HSE06 ΔSCF on r²SCAN geometries run on GaN, As_N-Be_Ga complex, charge +1, atom: Be with 3 N at 1.68 to 1.74 Å and 1 As at 2.21 Å, part of the defect (remark: such values missed their lab check, which had only other elements) finished: Be 1s XPS chemical shift vs. Be on the Ga site (q = -1) = 0.88 eV
HSE06 on r²SCAN geometries run on amorphous mixed oxide of indium, gallium and zinc in the atomic proportions 1:4:1, O atom (bonded to 1 In, 1 Ga and 1 Zn at 1.87 to 2.07 Å), defect-free, quenched sample 6 (remark: such values missed their lab check; a learned potential made the glass) finished: electric quadrupole coupling constant C_Q of the O-17 nucleus = 3.74 MHz
optB88-vdW on rev-vdW-DF2 geometries run on clean Al(111), ordered monolayer of the thiol C12H26S (R-SH → RS* + ½ H2, R = dodecyl), 4.15 molecules per nm², 2 per cell (remark: this kind of calculation missed its lab check; such changes were mostly too negative; noisy by about 0.05 eV; a thicker slab binds a little more weakly) finished: overlayer-induced change in work function ΔW = -0.77 eV
r²SCAN ΔSCF on r²SCAN+rVV10 geometries run on amorphous Al2O3 with 7.2 F per nm², surface Al atom (bonded to F and 3 O; 1.6 Å below the adsorbate-free surface's top heavy atom) beside intact adsorbed H2O2, coverage 0.90 per nm² (remark: its lab check passed, but had no case like this; one small patch, and a learned potential made the glass; the surface is metastable, as it has a lower form; a bond of the surface opens) finished: Al 2p3/2 core-level shift with respect to the substrate line = -0.11 eV, Al 2p3/2 core-level shift excluding final-state screening, relative to the same line of the substrate = -0.57 eV, final-state relaxation term in BE(Al 2p3/2) − BE(substrate Al 2p3/2) = 0.46 eV
r²SCAN on r²SCAN+rVV10 geometries run on hydroxylated hexagonal La₂O₃(0001) surface at a coverage of 10.0 OH nm⁻², N atom (in C6H18N3Ta; bonded to 2 C and Ta; N-C 1.44 to 1.45 Å, N-Ta 2.04 Å) of the adsorbed product of the step O-H* + O-Ta(NMe2)4* → (O)2Ta(NMe2)3* + HNMe2 (earlier: Ta(NMe2)5 binds at O-H and loses NMe2 as HNMe2), coverage 0.83 per nm² (remark: one of several forms of this termination; the surface is metastable, as it has a lower form; the product may have lower forms; a little less sure, as it converged slowly) finished: atoms-in-molecules (AIM) charge on N with the core vacancy present and its charge counted = -1.20 e, increase in the adsorbate's Bader electron population with the core hole (an overestimate of the charge transfer) = 0.22
DD-PBE0 on HSE06 geometries run on MgO (Fm-3m), Tc on Mg's site, charge 0, spin 1/2, about D4h symmetry finished: net unpaired spin on all magnesium atoms combined = 0.01 electrons, net unpaired spin on all oxygen atoms combined = 0.15 electrons, net unpaired spin on all technetium atoms combined = 0.84 electrons
rev-vdW-DF2 run on Ru(EtCp)2 adsorbed on Al-terminated RuAl(100) precovered with 2.5 CH3 per nm², 1.61 nm² cell finished: r_max(C–C), adsorbate-internal bonds = 1.53 Å, longest Ru-C bond length in the adsorbate = 2.20 Å
rev-vdW-DF2 run on H in place of one Mo atom 1.2 Å below the Si-terminated hexagonal MoSi2(10-11) surface, H sits at the side of the vacancy, whose formation is included (remark: this method missed its lab check on pure metals; metastable, as the impurity lies lower away from the site) finished: substitutional energy of H in place of Mo (H from ½ H₂ gas, Mo to bulk Mo) = 2.26 eV, energy of the impurity at this site relative to the same kind of site 4.6 Å deep (negative means more stable here) = -1.17 eV
LAK on r²SCAN geometries run on amorphous mixed oxide of indium, gallium and zinc in the atomic proportions 1:3:2, O atom (bonded to 1 In and 2 Ga; 3.31 Å from the defect) at interstitial H (charge -1; as a hydroxyl; nearest metals Zn at 2.7 Å, Ga at 2.7 Å, Ga at 2.9 Å, In at 2.9 Å and Ga at 3.2 Å) (remark: such values missed their lab check; a learned potential made the glass; metals trap two of the electrons, and in HSE06 such forms are almost never as stable as charge +1) finished: electric quadrupole coupling constant C_Q of the O-17 nucleus = 4.77 MHz
r²SCAN run on a-In-Zn-O (cation ratio In:Zn = 5:1), O atom (bonded to 4 In; 2.99 Å from the defect) (the higher in coupling of 2 such) at an O vacancy with one H 2.8 Å away (charge -1; as H on metal; the missing O was bonded to 2 In and 1 Zn; the metals nearest to the vacant site are In at 1.8 Å, Zn at 1.9 Å, In at 2.5 Å, Zn at 2.7 Å and In at 3.6 Å) (remark: such values missed their lab check; a learned potential made the glass; it may ionize in a larger cell; metals trap two of the electrons, and in HSE06 such forms are almost never as stable as charge +1) finished: electric quadrupole coupling constant C_Q of the O-17 nucleus = 2.28 MHz, EFG asymmetry parameter η = 0.87
PW6B95-D3(BJ)//ωB97X-D3(BJ) run on reactant complex of the gas-phase abstraction Ru(C2H5)Cp(CO)2 + O → Ru(CH3CH)Cp(CO)2 + OH, triplet (remark: not checked against measurements) finished: ΔH(298 K) relative to separated reactants = -40.7 kJ/mol
optB88-vdW//rev-vdW-DF2 run on H₂O on Mo(321) with 3.0 preadsorbed (CH₃)₃CN per nm², 1.67 nm² cell (remark: the same calculation in rev-vdW-DF2 missed its lab check on clean surfaces; the layer rearranges into a lower form than its reference; the search may have missed a lower arrangement of the layer) finished: adsorption energy, with more negative values meaning stronger binding = -0.79 eV